Simulation summary

| compound | symmetry | system | theory | remark | result |
|---|---|---|---|---|---|
| MnNi2Pd2Cu3 | P4mm | 1 + 1 superlattice | PBEsol+DMFT | - | largest long-lived d-shell local moment in the paramagnetic state 3.671 μ_B; maximum instantaneous local moment of a d shell 3.803 μ_B |
| LiCo2Si (lithium cobalt silicide) | Fm-3m | - | PBEsol+DMFT | - | largest long-lived d-shell local moment in the paramagnetic state 0.095 μ_B; maximum instantaneous local moment of a d shell 1.333 μ_B; quasiparticle mass renormalization 1.381 |
| Ba-Co-Pb compound BaCo3Pb2 | P6/mmm | - | PBEsol+DMFT | - | largest long-lived d-shell local moment in the paramagnetic state 0.524 μ_B; maximum instantaneous local moment of a d shell 1.432 μ_B; quasiparticle mass renormalization 2.169 |
| CoAlSi | P4/nmm | - | PBEsol+DMFT | - | largest long-lived d-shell local moment in the paramagnetic state 0.184 μ_B; maximum instantaneous local moment of a d shell 1.327 μ_B; quasiparticle mass renormalization 1.319 |
| Fe-Ni-Zn-Ag compound FeNiZn4Ag2 | P4/mmm | - | PBEsol+DMFT | - | largest long-lived d-shell local moment in the paramagnetic state 1.732 μ_B; maximum instantaneous local moment of a d shell 2.181 μ_B; quasiparticle mass renormalization 4.051 |
| Ni-Cu-Au compound Ni4CuAu | P-3m1 | (1,1) superlattice | PBEsol+DMFT | - | largest long-lived d-shell local moment in the paramagnetic state 0.372 μ_B; maximum instantaneous local moment of a d shell 1.027 μ_B; quasiparticle mass renormalization 2.502 |
| niobium diselenide | R-3m | - | PBEsol+DMFT | - | largest long-lived d-shell local moment in the paramagnetic state 0.170 μ_B; maximum instantaneous local moment of a d shell 1.707 μ_B; quasiparticle mass renormalization 1.128 |
| CrWB8 (chromium tungsten boride) | P2/m | (1,1) superlattice | PBEsol+DMFT | - | largest long-lived d-shell local moment in the paramagnetic state 0.000 μ_B; maximum instantaneous local moment of a d shell 1.796 μ_B; quasiparticle mass renormalization 1.073 |
| VW2Si3C6 | P3m1 | - | PBEsol+DMFT | - | largest long-lived d-shell local moment in the paramagnetic state 0.128 μ_B; maximum instantaneous local moment of a d shell 1.703 μ_B; quasiparticle mass renormalization 1.056 |
| Mg-Zr-Ni compound MgZrNi4 | F-43m | - | PBEsol+DMFT | - | largest long-lived d-shell local moment in the paramagnetic state 0.075 μ_B; maximum instantaneous local moment of a d shell 1.002 μ_B; quasiparticle mass renormalization 1.353 |
| BaCoRhP2 (barium cobalt rhodium phosphide) | I-4m2 | - | PBEsol+DMFT | - | largest long-lived d-shell local moment in the paramagnetic state 0.294 μ_B; maximum instantaneous local moment of a d shell 1.433 μ_B; quasiparticle mass renormalization 1.266 |
| Mo-Co-Ga compound MoCo2Ga | I4/mmm | - | PBEsol+DMFT | - | largest long-lived d-shell local moment in the paramagnetic state 0.270 μ_B; maximum instantaneous local moment of a d shell 1.750 μ_B; quasiparticle mass renormalization 1.462 |
| B19 PdTi | Pmma | - | PBEsol+DMFT | - | largest long-lived d-shell local moment in the paramagnetic state 0.313 μ_B; maximum instantaneous local moment of a d shell 1.675 μ_B; quasiparticle mass renormalization 1.275 |
| Mo2AsP | Pmm2 | (3,3) superlattice | PBEsol+DMFT | - | largest long-lived d-shell local moment in the paramagnetic state 0.089 μ_B; maximum instantaneous local moment of a d shell 1.743 μ_B; quasiparticle mass renormalization 1.104 |
| NbRuO4 (niobium ruthenium oxide) | Cmmm | (1,1) superlattice | PBEsol+DMFT | - | largest long-lived d-shell local moment in the paramagnetic state 0.862 μ_B; maximum instantaneous local moment of a d shell 1.392 μ_B |
| CoNiSi2 (cobalt nickel silicide) | Pmm2 | (1,1) superlattice | PBEsol+DMFT | - | largest long-lived d-shell local moment in the paramagnetic state 0.222 μ_B; maximum instantaneous local moment of a d shell 1.343 μ_B; quasiparticle mass renormalization 1.391 |
| Ru-Sn compound RuSn2 | I4/mcm | - | PBEsol+DMFT | - | largest long-lived d-shell local moment in the paramagnetic state 0.119 μ_B; maximum instantaneous local moment of a d shell 1.455 μ_B; quasiparticle mass renormalization 1.139 |
| IrCoSi | P4/nmm | - | PBEsol+DMFT | - | largest long-lived d-shell local moment in the paramagnetic state 0.298 μ_B; maximum instantaneous local moment of a d shell 1.409 μ_B; quasiparticle mass renormalization 1.321 |
| Cd2HfAlPd4 | P4/mmm | 1 + 1 superlattice | PBEsol+DMFT | - | largest long-lived d-shell local moment in the paramagnetic state 0.000 μ_B; maximum instantaneous local moment of a d shell 0.669 μ_B; quasiparticle mass renormalization 1.007 |
| Heusler Fe2MnSi | - | - | PBEsol+DMFT | - | largest long-lived d-shell local moment in the paramagnetic state 2.661 μ_B; maximum instantaneous local moment of a d shell 3.007 μ_B |
| YNi2Sb | P63/mmc | - | PBEsol+DMFT | - | largest long-lived d-shell local moment in the paramagnetic state 0.086 μ_B; maximum instantaneous local moment of a d shell 0.966 μ_B; quasiparticle mass renormalization 1.304 |
| Fe-Ir compound FeIr3 | Pm-3m | - | PBEsol+DMFT | not the ground state | largest long-lived d-shell local moment in the paramagnetic state 0.773 μ_B; maximum instantaneous local moment of a d shell 2.017 μ_B; quasiparticle mass renormalization 1.388 |
| HfCoB3 (hafnium cobalt boride) | Cmcm | - | PBEsol+DMFT | - | largest long-lived d-shell local moment in the paramagnetic state 0.073 μ_B; maximum instantaneous local moment of a d shell 1.440 μ_B; quasiparticle mass renormalization 1.218 |
| VNbZr2C2N2 | Pmm2 | (1,1) superlattice | PBEsol+DMFT | - | largest long-lived d-shell local moment in the paramagnetic state 0.207 μ_B; maximum instantaneous local moment of a d shell 1.777 μ_B; quasiparticle mass renormalization 1.161 |